Q: What does r2SCAN+rVV10 give for Ba2OTe in P4/nmm?
A: The Ba-projected ⟨ωph⟩ is 90 cm⁻¹, the O-projected ⟨ωph⟩ is 284 cm⁻¹ and the Te-projected ⟨ωph⟩ is 77 cm⁻¹.